First-principles data

(100)-oriented DyFe4Si2 surface (P4_2/mnm, No. 136), thickness t = 10.4 Å / SevenNet-0 (machine-learned potential) / surface energy per unit area: 1.7 J m-2